First-principles data

1. wurtzite Al0.75Sc0.25N with Gd on 8.33% of the cation sites, stress-free, one quasi-random Al32Sc12Gd4N48 cell, single domain: HSE06 (remark: the same calculation in r2SCAN+rVV10 missed its lab check) piezoelectric constant d33 17.9 pm/V, piezoelectric constant d31 -6.8 pm/V, piezoelectric constant d15 -3.2 pm/V, piezoelectric constant d33,f of a clamped film (along c) 10.31 pm/V
2. In-Ga-Zn oxide (amorphous, 1:3:6 metal atomic ratio), O atom (bonded to 1 In, 1 Ga and 1 Zn; 2.76 Å from the defect) at an O vacancy holding one H (charge +1; as H on metal; the missing O was bonded to 1 In, 1 Ga and 2 Zn; nearest metals Ga at 1.9 Å, Zn at 2.0 Å, Zn at 2.4 Å, In at 2.8 Å and Zn at 3.6 Å): HSE06 on r2SCAN geometries (remark: such values missed their lab check; a learned potential made the glass) quadrupole coupling C_Q of ¹⁷O 4.53 MHz